r2SCAN ΔSCF on r2SCAN+rVV10 geometries gives a C atom (in C6H16NSi; bonded to H, N and 2 C; one of 2 alike) of reacted SiH3(NiPr2) (split into C6H16NSi (on O) and H (on Si)) on amorphous SiO2 with 4.1 OH per nm² (coverage 0.69 per nm²) (remark: not checked against measurements; one small patch, and a learned potential made the glass; the surface is metastable, as it has a lower form; other products may be lower) a core-level C 1s binding-energy shift (relative to C bonded to H, N and 2 C in gaseous SiH3(NiPr2)) of 0.18 eV. HSE06 ΔSCF on r2SCAN+rVV10 geometries predicts that a C atom (bonded to 3 H and C; one of 4 alike) of intact adsorbed SiH3(NiPr2) on amorphous HfO2 with a surface OH density of 6.7 nm⁻² (coverage 0.84 per nm²) (remark: not checked against measurements; one small patch, and a learned potential made the glass) has a chemical shift ΔEb of the carbon 1s binding energy relative to carbon bonded to 3 hydrogen atoms and to carbon in SiH3(NiPr2) vapour of -0.46 eV.